DFT results

RPBE + Boltzmann transport gives Cu2Sc (I4/mmm, No. 139) (remark: the same calculation in r2SCAN missed its lab check) a phonon-limited electrical resistivity along a at 673 K of 27.7 micro-ohm cm, an electron-phonon resistivity at 673 K along [001] of 30.9 micro-ohm cm and an orientationally averaged phonon-limited resistivity at 673 K of 28.7 micro-ohm cm.